DFT results

Within r2SCAN-D4/SMD//B3LYP-D4, the acid hydrolysis of the Si-O bond in Si(OCH₃)₂(CH₂CH₂CH₃)-OCH₃ by aqueous H₃O⁺ (associative pathway, 3 additional explicit waters, etchant concentration 1 mol/L) (remark: this method missed its lab check; the change with temperature is unreliable; probably too high, as the hydronium must stay beside the bond) is found to have a log10 of the reaction rate per bond in 1/s from the Eyring equation at 80 °C with 1 M etchant of -1.8 and a log10 of the reaction rate per bond in 1/s from the Eyring equation at 160 °C with 1 M etchant of -0.9. A neutral As atom on Si's site in Si(001)-(2×1)-Cl surface (2.36 nm² supercell) was studied in HSE06-D3(BJ)//r2SCAN+rVV10 (remark: r2SCAN+rVV10 missed its lab check; its electronic state is in doubt), where its energy change on moving the atom from the ninth to the sixth layer equals 0.02 eV and its segregation energy from the ninth atomic layer to the top atomic layer, with that site's Cl gone to the gas as ½ Cl2 (negative if favourable) equals 0.78 eV.